Task: estimate the DFT (r2SCAN) result for Ba2BeN2 (I4/mmm, No. 139) (+0.75% strain applied along the [100] axis).
Answer: lowest optical phonon at the zone centre (negative if imaginary) 72.28 cm⁻¹

Task: estimate the DFT (r2SCAN) result for Ba2MgIn3 (Cm) (-1.5% biaxial strain in the (001) plane).
Answer: lattice constant a 12.11 Å, lattice constant b 5.157 Å, lattice constant c 8.607 Å, density 5.499 g/cm³, mean distance to the nearest neighbour 3.184 Å and shortest distance from Ba to its first shell of neighbours 3.521 Å

Q: What does hybrid DFT (HSE06) give for HfSi5Mo2Ru4 (I4/mmm, No. 139)?
A: The calculated band gap is 0.00 eV.

Q: What does DFT (r2SCAN) give for Mg3BN3 (P4/mmm, No. 123) (under biaxial strain of -1.6% in the (001) plane)?
A: The strain normal to the (001) plane is 0.605 %.